Calculated properties

## post-aragonite calcium carbonate
r²SCAN results
crystallographic density D_x: 3.16 g cm⁻³
decomposition energy (negative if stable): 139 meV atom⁻¹
atomization energy per atom: 5.94 eV per atom
observed: CaCO3 (R-3c): cohesive energy = 2849.3 kJ/mol (298 K, standard enthalpy of atomisation); CaCO3 (hexagonal): density = 2.71 g/cm³ (single crystal)

## Zn2Y2O5 (Pca21, #29)
r²SCAN results
crystallographic density D_x: 5.41 g cm⁻³
decomposition energy (negative if stable): 77 meV atom⁻¹
atomization energy per atom: 5.62 eV per atom

## Sc2I2Br (C2/m, #12)
r2SCAN+D4 results
crystallographic density D_x: 4.32 g cm⁻³
decomposition energy (negative if stable): 16 meV atom⁻¹

## ruthenium diselenide (P21/m, #11)
r2SCAN+rVV10 results
crystallographic density D_x: 7.11 g cm⁻³
atomization energy per atom: 4.44 eV per atom
observed: RuSe2 (Pa-3): cohesive energy = 4.59 eV per atom (heats of formation); RuSe2 (pyrite, Pa-3): density = 8.25 g/cm³

## κ-Fe3AlC (Pm-3m)
GGA-PBEsol results
crystallographic density D_x: 6.81 g cm⁻³
decomposition energy (negative if stable): -46 meV atom⁻¹
N(E_F): 1.01 per eV per atom

## CoMn11Ge4 (Pmm2, #25)
r²SCAN results
crystallographic density D_x: 7.20 g cm⁻³
decomposition energy (negative if stable): 50 meV atom⁻¹
atomization energy per atom: 3.62 eV per atom
N(E_F): 0.67 per eV per atom

## Ta2Sc2N (P4/nmm, #129)
r²SCAN results
crystallographic density D_x: 9.14 g cm⁻³
decomposition energy (negative if stable): 146 meV atom⁻¹
atomization energy per atom: 6.49 eV per atom
N(E_F): 0.89 per eV per atom

## GeSb6I2 (P-3m1, #164)
r2SCAN+rVV10 results
crystallographic density D_x: 5.82 g cm⁻³
decomposition energy (negative if stable): 36 meV atom⁻¹
atomization energy per atom: 2.71 eV per atom
N(E_F): 0.07 per eV per atom

## double perovskite AlLiK2H6
r²SCAN results
crystallographic density D_x: 1.67 g cm⁻³
decomposition energy (negative if stable): 7 meV atom⁻¹
atomization energy per atom: 2.45 eV per atom
observed: AlLiK2H6 (R-3m): density = 1.571 g/cm³

## HfTi2S6 (P-31m)
rev-vdW-DF2 results
crystallographic density D_x: 4.31 g cm⁻³
decomposition energy (negative if stable): 14 meV atom⁻¹

## Co2GeTe5 (Pnnm, #58)
r2SCAN+rVV10 results
crystallographic density D_x: 7.11 g cm⁻³
decomposition energy (negative if stable): 137 meV atom⁻¹
atomization energy per atom: 3.34 eV per atom
N(E_F): 0.33 per eV per atom

## CrAlO4F (C2/m, #12)
r2SCAN+rVV10 results
crystallographic density D_x: 2.99 g cm⁻³
decomposition energy (negative if stable): 28 meV atom⁻¹
atomization energy per atom: 5.31 eV per atom

## GaIrAg2 (P4mm, #99)
r²SCAN results
crystallographic density D_x: 12.68 g cm⁻³
decomposition energy (negative if stable): 18 meV atom⁻¹
atomization energy per atom: 4.13 eV per atom
N(E_F): 0.31 per eV per atom

## In6O8(O2) (R-3)
r²SCAN results
crystallographic density D_x: 6.83 g cm⁻³
decomposition energy (negative if stable): 132 meV atom⁻¹
atomization energy per atom: 4.28 eV per atom

## Ga2S3 (Imm2), no spin
r2SCAN+rVV10 results
crystallographic density D_x: 3.66 g cm⁻³
atomization energy per atom: 3.87 eV per atom
observed: Ga2S3 (Cc): density = 3.7 g/cm³, cohesive energy = 3.92 eV per atom (heats of formation)

## GaCd2LiTe4 (I-42m, #121)
r2SCAN+rVV10 results
crystallographic density D_x: 5.26 g cm⁻³
decomposition energy (negative if stable): 2 meV atom⁻¹
atomization energy per atom: 2.78 eV per atom

## Fe2BiSbO8 (P2, #3)
r2SCAN+U results
crystallographic density D_x: 6.94 g cm⁻³

## Ni3Ca6NaO12 (R32, #155)
r²SCAN results
crystallographic density D_x: 4.19 g cm⁻³
decomposition energy (negative if stable): 17 meV atom⁻¹
atomization energy per atom: 5.09 eV per atom

## TaZrSc2N5 (Cm, #8)
r²SCAN results
crystallographic density D_x: 6.41 g cm⁻³
decomposition energy (negative if stable): 36 meV atom⁻¹
atomization energy per atom: 6.86 eV per atom

## CrAlCoBSe6 (P-3, #147)
r2SCAN+rVV10 results
crystallographic density D_x: 5.13 g cm⁻³
decomposition energy (negative if stable): 72 meV atom⁻¹
atomization energy per atom: 4.05 eV per atom
N(E_F): 0.21 per eV per atom

## ZnCoZr3 (Pnn2, #34)
r²SCAN results
crystallographic density D_x: 7.10 g cm⁻³
decomposition energy (negative if stable): 112 meV atom⁻¹
atomization energy per atom: 4.80 eV per atom
N(E_F): 0.85 per eV per atom

## PdNbS3 (C2/m, #12)
r2SCAN+rVV10 results
crystallographic density D_x: 5.10 g cm⁻³
decomposition energy (negative if stable): 116 meV atom⁻¹
atomization energy per atom: 4.91 eV per atom
N(E_F): 0.41 per eV per atom

## Ta2Au2Ge (P21/m)
r²SCAN results
crystallographic density D_x: 16.08 g cm⁻³
decomposition energy (negative if stable): 50 meV atom⁻¹
atomization energy per atom: 5.52 eV per atom
N(E_F): 0.39 per eV per atom

## TiZrBe2O6 (R-3, #148)
r²SCAN results
crystallographic density D_x: 4.28 g cm⁻³
decomposition energy (negative if stable): 146 meV atom⁻¹
atomization energy per atom: 6.67 eV per atom